Computed values

According to DFT-r2SCAN, Sr3PtZn3 (Imm2) has a total magnetic moment per atom of 0.00 μB/atom. According to DFT-r2SCAN, Ga₂₇As₂₅N₂ (P1) has a total magnetic moment per atom of 0.00 μB/atom. According to r²SCAN+rVV10, Hg₅O₂F₅ (C2/m) has a total magnetic moment per atom of 0.00 μB/atom. According to DFT-r2SCAN, LuPd2Si (Pnma) has a total magnetic moment per atom of 0.00 μB/atom. According to r²SCAN+rVV10, Sc₅SiTe₅ (C2/m) has a total magnetic moment per atom of 0.00 μB/atom. At the DFT-r2SCAN level, DyNiBi (F4̄3m) (remark: 4f moments left out) shows a total magnetic moment per atom of 0.00 μB/atom. At the r²SCAN+U level, orthorhombic lanthanum titanium trioxide (Pnma) shows a total magnetic moment per atom of 0.00 μB/atom. Experimentally, LaTiO3 (phase not stated) has a saturation moment per atom of 0.0014 μB (4.2 K, weak ferromagnet). According to DFT-r2SCAN, WOsB2 (Amm2) has a total magnetic moment per atom of 0.00 μB/atom. At the r²SCAN+rVV10 level, Ca₄ZrN₄ (P1̄) shows a total magnetic moment per atom of 0.00 μB/atom. According to r²SCAN+rVV10, Co₈Pt₃ (C2/m) has a total magnetic moment per atom of 1.49 μB/atom. According to DFT-r2SCAN, Ga2Te3 (Cc) has a total magnetic moment per atom of 0.00 μB/atom. At the DFT-PBEsol level, W3P (I-42m) shows a total magnetic moment per atom of 0.00 μB/atom. According to HSE06+D3, Zn₂TeS (R3m) has a total magnetic moment per atom of 0.00 μB/atom. At the r²SCAN+rVV10 level, LaTaO₄ (lanthanum tantalate) (Pbcm) shows a total magnetic moment per atom of 0.00 μB/atom. According to DFT-r2SCAN, Na₄HgIn₃ (P4̄m2) has a total magnetic moment per atom of 0.00 μB/atom. At the r²SCANh level, AlTa₂O₆ (P2₁/c) shows a total magnetic moment per atom of 0.00 μB/atom.